DFT results

- Mn-Co-Al compound MnCoAl in I4mm: PBEsol volume 11.6 Å³/atom
- NiMn2TiO6 (nickel manganese titanium oxide) in R3: r²SCAN volume 10.0 Å³/atom
- Pd-In compound Pd2In3 in P-3m1, ε_biax = +2.4% in the (0001) plane: r²SCAN reflectivity at 589 nm 58.85 %, refractive index n (λ = 589 nm) 3.003, imaginary part of the refractive index at 589 nm 3.628, refractive index n (λ = 193 nm) 1.209, imaginary part of the refractive index at 193 nm 1.876
- KBaP (potassium barium phosphide) in F-43m: AK13 computed smallest direct gap 3.327 eV
- W-Fe-Pt compound W2FePt9 in P4/mmm: BEEF-vdW volume 15.6 Å³/atom
- Zr-Ag-Ga compound ZrAgGa in P63/mmc: HSE06 E_f -0.33 eV atom⁻¹
- BaIrF6 (barium hexafluoroiridate(IV)) in R-3m, +1.5% uniaxial deformation along [11-20]: PBEsol N(E) within ~0.2 eV of EF 0.930 states/eV per atom, spin polarisation in the vicinity of the Fermi level -97.87 %, highest spin magnetic moment among all atomic sites 0.687 μB, strain energy 0.552 meV/atom, uniaxial stress (tension positive) 0.811 GPa
- La3Li3Sb4 (lanthanum lithium antimonide) in I-43d: r²SCAN E_f -1.05 eV atom⁻¹
- NaSnF2Br in P21/m: r²SCAN hole effective mass mh* harmonically averaged over directions 1.264 m0
- InGaTi5Sb7 (indium gallium titanium antimonide) in R3m: LDA magnetic moment per atom 0.11 μ_B/atom
- La-Pt-Ag compound LaPt4Ag in F-43m: r²SCAN N(E) within ~0.2 eV of EF 0.705 states/eV per atom, isotropic shear modulus μ (Hill approximation) 64.17 GPa, Hill-averaged Young's modulus 171.0 GPa, elastic stiffness coefficient c11 238.1 GPa, elastic stiffness coefficient c12 135.9 GPa, elastic stiffness coefficient c44 74.75 GPa
- In2Al4P3Sb3 in P3m1, (0001) biaxial strain, ε∥ = -3%, ε⊥ = 0: r²SCAN strain energy 23.89 meV/atom, mean in-plane normal stress in the tension-positive convention -5.023 GPa
- Zr2PdS6 (zirconium palladium sulfide) in P-1, same cell size and shape as Ti2PdS6: r2SCAN+D3(BJ) electron effective mass m* 0.55 m0
- Pd-Pt-Ni compound Pd2PtNi9 in P4/mmm: LDA (VWN) computed band gap 0.00 eV
- Zr2CoSi2 (zirconium cobalt silicide) in C2/m, +0.75% uniaxial deformation along [001]: SevenNet-0 (machine-learned potential) strain energy 0.382 meV/atom, uniaxial stress (tension positive) 1.001 GPa
- TiSn2NbS8 in P3m1: BEEF-vdW E_f -0.78 eV atom⁻¹
- Zn-In-Sn compound Zn2InSn2 in I4/mmm: r2SCAN+SOC N(E) within ~0.2 eV of EF 0.348 states/eV per atom
- SnGe2SiSe8 in P-4: r²SCAN computed band gap 2.02 eV
- L21 Ni2CuSn, +0.75% uniaxial deformation along [001]: r²SCAN N(E) within ~0.2 eV of EF 0.519 states/eV per atom, Fermi-surface average of vF 6.472 10⁵ m/s, strain energy 0.039 meV/atom, uniaxial stress (tension positive) 0.081 GPa
- InCuAl2O4 (indium copper aluminum oxide) in P-6m2, -2.25% uniaxial deformation along [11-20]: WC volume 10.8 Å³/atom
- Ca3Fe2O4Cl2 in I4/mmm, same cell size and shape as Sr3Fe2O4Cl2: r²SCAN N(E) within ~0.4 eV of EF 0.178 states/eV per atom, spin polarisation in the vicinity of the Fermi level -59.17 %, highest spin magnetic moment among all atomic sites 3.474 μB
- tetragonal strontium hafnium oxide, +1.5% uniaxial deformation along [110]: HSE06 average strain perpendicular to the loading direction -0.257 %
- In2B3N5 in I-4m2, pressurized to 2 GPa: r²SCAN relative volume change -0.795 %
- C4H4As8 in P21/c: r2SCAN+D3(BJ) (remark: doubtful) electron effective mass m* 0.65 m0